Computed values

Q: What does r²SCAN give for Zn on Ga's site next to interstitial H in zinc-blende GaAs (F-43m) (charge 0)?
A: The Bader charge of As (one atom 2.5 Å from the defect's centre) is -0.23 e, the Bader charge of As (one atom 2.6 Å from the defect's centre) is -0.69 e, the Bader charge of As (mean over 2 atoms 2.7 Å from the defect's centre) is -0.69 e, the Bader charge of Ga (mean over 3 atoms 3.8 Å from the defect's centre) is 0.66 e, the Bader charge of Ga (mean over 4 atoms 4.0 Å from the defect's centre) is 0.67 e and the Bader charge of Ga (one atom 4.3 Å from the defect's centre) is 0.66 e.